{"formula": "Cl4NaOTa", "sg": "C2", "case": "-1.6% biaxial strain in the (100) plane", "xc": "rVV10", "remark": "without LO-TO splitting", "highest phonon wavenumber at q = 0 (without LO–TO splitting) [cm-1]": 551}
{"formula": "Ag2Se4Zn", "sg": "I4_1/a", "case": "on the lattice of Ag2CdSe4", "xc": "DFT (PBEsol)", "remark": "without LO-TO splitting", "highest phonon wavenumber at q = 0 (without LO–TO splitting) [cm-1]": 227}
{"formula": "AgSn2Te3", "sg": "Immm", "case": "+3% uniaxial strain along [010], other dimensions held", "xc": "PET-MAD-S 1.6 (machine-learned potential)", "remark": "without LO-TO splitting", "highest phonon wavenumber at q = 0 (without LO–TO splitting) [cm-1]": 111}
{"formula": "Y3TiO", "sg": "Pm-3m", "xc": "DFT (PBEsol)", "remark": "without LO-TO splitting", "highest phonon wavenumber at q = 0 (without LO–TO splitting) [cm-1]": 368}